Simulation summary

MgI2, freestanding sheet, +1.6% uniaxial strain in its plane, at right angles to a shortest lattice vector, other dimensions held / PBEsol / ionization potential (IP): 6.4 eV
CaH2O2, sheet, +0.75% biaxial strain in its plane / HSE06@PBE / ionization potential (IP): 6.4 eV
GeSnSe4, sheet, +3.2% biaxial strain in its plane / r2SCAN / ionization potential (IP): 6.4 eV
Zr2SnPtS8, freestanding sheet, on the lattice of Zr2SnPtSe8 / LDA / ionization potential (IP): 6.6 eV
In2TeSe, freestanding sheet, -1% biaxial strain in its plane / PBEsol / ionization potential (IP): 5.2 eV
CdPb5O6, freestanding sheet, +0.5% uniaxial strain in its plane, at right angles to a shortest lattice vector / HSE06@PBE (remark: doubtful) / ionization potential (IP): 5.4 eV
Cu2WS2Se2, freestanding sheet, -0.8% biaxial strain in its plane / HSEsol (remark: doubtful: the step to a band edge, which was taken from another method's bands, may not hold here) / ionization potential (IP): 6.3 eV
CrGeTe3, freestanding sheet, +2.4% biaxial strain in its plane / HSEsol / ionization potential (IP): 5.6 eV